At the r²SCAN+rVV10 level, langasite-type catangasite shows a bulk modulus of 117 GPa.

At the r2SCAN meta-GGA level, a SrGaP(001) slab (Pnma, no. 62) shows a work function of 2.24 eV.

At the r²SCAN+rVV10 level, KInO2 (R-3m, no. 166) shows a formation energy of -1.88 eV/atom.

At the r2SCAN meta-GGA level, Mn6GeSi (P4/mmm) shows a density of 7.19 g/cm³, an energy above competing phases of 1 meV/atom, a cohesive energy of 3.70 eV/atom and a states at Fermi level of 0.44 per eV per atom.

At the DD-r²SCANH with spin-orbit coupling level, CuAlSeS (Cc, no. 9) shows a calculated band gap of 2.99 eV.

At the the study of doping limits (r²SCAN+rVV10, against HSE06's band edges) level, Ag2ZnGeTe4 (I-4, no. 82) shows a p-type doping limit above the valence-band top of -0.06 eV and a n-type doping limit below the conduction-band bottom of 0.43 eV.

According to r2SCAN meta-GGA, Zr3Ni2Zn9 (Immm, no. 71) has a density of 7.66 g/cm³, an energy above competing phases of 30 meV/atom, a cohesive energy of 3.14 eV/atom and a states at Fermi level of 0.54 per eV per atom.

At the r2SCAN meta-GGA level, the (100) surface of La2Sb (I4/mmm) shows a surface energy of 0.83 J/m2.

At the r2SCAN meta-GGA level, Al16Ti7TaO40 (Fmm2) shows a calculated band gap of 0.00 eV.

At the the Wannier-Mott model (on r²SCAN's masses and permittivity) level, AgZn3InS5 (P1) (remark: by the Wannier-Mott model) shows a calculated binding energy of the exciton that the optical gap counts of 0.06 eV.

According to r2SCAN meta-GGA, GdFe4Al8 (I4/mmm) has a density of 5.19 g/cm³, an energy above competing phases of -28 meV/atom, a cohesive energy of 4.33 eV/atom and a states at Fermi level of 0.46 per eV per atom.

According to r2SCAN meta-GGA, the V_N^× defect in ordered Zr0.5Ti2.5N2 (C2/m, no. 12) has a change of the net moment by a vacancy of 0.00 μB.